Q: What does r²SCAN+rVV10 give for SnMoSSe3 [Cm]?
A: The density is 5.606 g/cm³, the mean distance to the nearest neighbour is 2.515 Å, the lattice constant a is 13.46 Å, the lattice constant b is 3.564 Å, the lattice constant c is 6.730 Å and the β of the conventional cell is 117.4 °.

Q: What does PBEsol give for ordered Rb0.5Na2.5As [Immm] ((010) biaxial strain, ε = +1%)?
A: The volume is 31.8 Å³/atom.

Q: What does EAM (force field) give for CuNiMg2 [Fm-3m]?
A: The volume is 16.9 Å³/atom.

Q: What does PBEsol give for UZnBa2O6 [Fm-3m]?
A: The bulk modulus is 122 GPa.